Computed values

EuGa2As2O7 [R32] by r2SCAN => Eu atomic magnetic moment μ(Eu) 6.79 μ_B
Fe6NbTi5 [Immm, no. 71] by r2SCAN => Nb atomic magnetic moment μ(Nb) -0.63 μ_B
Rb3Ce3InSe8 [R-3m] by r2SCAN+rVV10 => Ce atomic magnetic moment μ(Ce) 0.73 μ_B
TiNb3Cr8 [P3m1] by r2SCAN => Ti atomic magnetic moment μ(Ti) 0.07 μ_B